First-principles data

VPt2Se4Te2 (space group C2/m), neutral Te vacancy, 27-atom cell, from the pure elements
functional: r2SCAN+D3(BJ)
formation energy: 1.9 eV

HfZr3VN5 (space group No. 107), neutral zirconium vacancy defect (Va_Zr) (site 2 of 3), 50-atom supercell, referenced to the pure elements
functional: GGA-PBEsol
remark: not the ground state
formation energy: 3.1 eV

SrRuIrO6 (space group No. 149), neutral krypton interstitial defect (Kr_i), 27-atom supercell, referenced to the pure elements
functional: HSE
remark: doubtful: it includes the strain energy of another functional's geometry
formation energy: 4.9 eV

LaInO3 (space group P21/m), neutral O vacancy (site 3 of 3), 30-atom cell, from the pure elements
functional: GGA-PBEsol
formation energy: 3.8 eV

CrPtPd6 (space group No. 123), neutral palladium vacancy defect (Vac_Pd) (site 2 of 2), 32-atom supercell, referenced to the pure elements
functional: r²SCAN
formation energy: 1.3 eV

Ti2MnIr2CuGa2 (space group No. 115), neutral antisite titanium on the copper sublattice (Ti_Cu), 32-atom supercell, referenced to the pure elements
functional: GGA-PBEsol
formation energy: 0.2 eV

Ba2Rh3IrSn4 (space group P-4m2), neutral Rh vacancy (4-fold site), 30-atom cell, from the pure elements
functional: r2SCAN+SOC
remark: doubtful: it includes the strain energy of another functional's geometry
formation energy: 0.9 eV

ordered Ta0.5Nb0.5C (space group No. 166), neutral antisite tantalum on the niobium sublattice (Ta_Nb), 32-atom supercell, referenced to the pure elements
functional: r²SCAN
formation energy: -0.1 eV

ZnIn5Te8 (space group No. 5), neutral tellurium vacancy defect (Vac_Te) (site 4 of 4), 28-atom supercell, referenced to the pure elements
functional: r²SCAN
formation energy: 0.5 eV

In6P2AsSb3 (space group Pmm2), neutral Sb vacancy (site 3 of 3), 24-atom cell, from the pure elements
functional: LDA
remark: doubtful: it includes the strain energy of another functional's geometry
formation energy: 2.2 eV

Ta5Nb6Pd (space group No. 71), neutral niobium vacancy defect (Vac_Nb) (next to 1 Pd and 7 Ta), 24-atom supercell, referenced to the pure elements
functional: r²SCAN
formation energy: 3.4 eV

AuCu3 (space group No. 47), neutral antisite gold on the copper sublattice (Au_Cu) (next to 4 Au and 8 Cu), 32-atom cell, Au-rich growth conditions
functional: MACE-MPA-0 (machine-learned potential)
formation energy: 0.1 eV

ordered LaPd2Sb1.5As0.5 (space group No. 115), neutral lanthanum vacancy defect (Vac_La), 30-atom supercell, referenced to the pure elements
functional: PET-MAD-S 1.6 (machine-learned potential)
formation energy: 4.1 eV

ordered Hf0.6Zr0.4S1.2Te0.8 (space group No. 1), neutral sulfur vacancy defect (Vac_S) (site 4 of 6), 30-atom supercell, referenced to the pure elements
functional: PET-OMat-S (machine-learned potential)
remark: doubtful: it includes the strain energy of another functional's geometry
formation energy: 3.0 eV

Sn3PtS5Te3 (space group No. 8), neutral tin vacancy defect (Vac_Sn) (site 3 of 3), 24-atom supercell, referenced to the pure elements
functional: r2SCAN+D3(BJ)
remark: doubtful: it includes the strain energy of another functional's geometry
formation energy: 1.9 eV

Hf8C3N2 (space group C2/m), neutral Hf vacancy (next to 2 C and 1 N), 26-atom cell, from the pure elements
functional: r2SCAN+SOC
remark: doubtful: it includes the strain energy of another functional's geometry
formation energy: 3.7 eV

Sr2MgAu4Si3 (space group No. 115), neutral magnesium vacancy defect (Vac_Mg), 40-atom supercell, referenced to the pure elements
functional: r²SCAN
remark: doubtful: it includes the strain energy of another functional's geometry
formation energy: 0.7 eV

Sr2Zn5Sn3 (space group No. 99), neutral antisite tin on the zinc sublattice (Sn_Zn) (next to 2 Sn and 2 Zn), 30-atom supercell, referenced to the pure elements
functional: GGA-PBEsol
formation energy: 0.1 eV

SnSi15 (space group Cm), neutral Si vacancy (site 11 of 15), 48-atom cell, Sn-rich
functional: r²SCAN
formation energy: 1.7 eV

LaScO3 (space group No. 187), neutral oxygen vacancy defect (Vac_O), 45-atom supercell, referenced to the pure elements
functional: BEEF-vdW
remark: doubtful: it includes the strain energy of another functional's geometry
formation energy: 5.6 eV

RbK2Bi (space group No. 225), neutral rubidium vacancy defect (Vac_Rb), 32-atom supercell, referenced to the pure elements
functional: r²SCAN
formation energy: 0.8 eV

LuPdSn (space group No. 157), neutral lutetium self-interstitial (Lu_i), 27-atom supercell, referenced to the pure elements
functional: r²SCAN
remark: doubtful
formation energy: 4.2 eV

Y2RhCoC (space group No. 123), neutral cobalt vacancy defect (Vac_Co), 30-atom supercell, referenced to the pure elements
functional: GGA-PBEsol
formation energy: 3.2 eV

BaTlO6I (space group No. 149), neutral copper interstitial defect (Cu_i), 27-atom supercell, referenced to the pure elements
functional: HSE
remark: doubtful: a label or description may not fit the structure that was computed
formation energy: 0.6 eV

Y8As4PSe3 (space group No. 166), neutral oxygen interstitial defect (O_i), 32-atom supercell, referenced to the pure elements
functional: GGA-PBEsol
formation energy: -2.9 eV

CaIn2Ga2 (space group No. 139), neutral antisite indium on the gallium sublattice (In_Ga), 25-atom supercell, referenced to the pure elements
functional: GGA-PBEsol
formation energy: 0.3 eV

Pd7Cu3 (space group No. 12), neutral palladium vacancy defect (Vac_Pd) (site 2 of 4), 30-atom cell, Pd-rich growth conditions
functional: HSE
remark: doubtful: it includes the strain energy of another functional's geometry
formation energy: 1.3 eV

Ga3AlNP3 (space group P3m1), neutral Ga-on-Al antisite, 32-atom cell, from the pure elements
functional: GGA-PBEsol
formation energy: 0.3 eV

La6PtZn5 (space group No. 12), neutral zinc self-interstitial (Zn_i), 36-atom supercell, referenced to the pure elements
functional: AM05
remark: doubtful: it includes the strain energy of another functional's geometry
formation energy: 0.2 eV

AuCu5 (space group No. 65), neutral copper vacancy defect (Vac_Cu) (site 2 of 3), 36-atom cell, Au-rich growth conditions
functional: GGA-PBEsol
formation energy: 1.1 eV

Mg2Y3Ag (space group P4/mmm), neutral Mg vacancy, 24-atom cell, from the pure elements
functional: r²SCAN
formation energy: 1.7 eV

ordered In0.125Ga0.375Al0.5As (space group No. 5), neutral antisite gallium on the aluminum sublattice (Ga_Al) (site 3 of 3), 32-atom supercell, referenced to the pure elements
functional: LDA
remark: doubtful: it includes the strain energy of another functional's geometry
formation energy: 0.4 eV